{"formula": "reduced-density amorphous InGaZnO4 (ρ = 5.24 g cm⁻³)", "case": "O atom (neighbours Zn at 1.95 Å (which has 4 O), Zn at 1.95 Å (4 O), In at 2.16 Å (5 O), In at 2.29 Å (4 O); 4.57 Å from the defect) at an O vacancy holding one H (charge 0; as H on metal; the missing O was bonded to 1 In, 1 Ga and 1 Zn; nearest metals Zn at 1.9 Å, In at 2.3 Å, Ga at 3.2 Å, In at 3.7 Å and In at 3.8 Å)", "xc": "LAK on r2SCAN geometries", "remark": "not checked against measurements; a learned potential made the glass; it may ionize in a larger cell; this form is never the stable one in HSE06", "¹⁷O a_iso [MHz]": -94.0, "principal ¹⁷O hyperfine coupling constant of smallest magnitude [MHz]": -93.0, "¹⁷O hyperfine principal value (intermediate in magnitude) [MHz]": -94.0, "largest-magnitude principal value of the ¹⁷O hyperfine tensor [MHz]": -97.0}
{"formula": "amorphous In-Ga-Zn oxide (In:Ga:Zn = 1:2:1)", "case": "O atom (neighbours Ga at 1.92 Å (which has 4 O), Ga at 1.94 Å (4 O), In at 2.34 Å (5 O), In at 2.39 Å (6 O); 3.1 Å from the defect) at an O vacancy (charge +1; the missing O was bonded to 1 In, 1 Ga and 1 Zn; nearest metals Ga at 2.0 Å, Zn at 2.0 Å, In at 2.9 Å, Ga at 3.1 Å and Ga at 3.2 Å)", "xc": "HSE06 on r2SCAN geometries", "remark": "not checked against measurements; a learned potential made the glass; this form is never the stable one in HSE06", "¹⁷O a_iso [MHz]": -27.6, "principal ¹⁷O hyperfine coupling constant of smallest magnitude [MHz]": -18.5, "¹⁷O hyperfine principal value (intermediate in magnitude) [MHz]": -18.8, "largest-magnitude principal value of the ¹⁷O hyperfine tensor [MHz]": -45.5}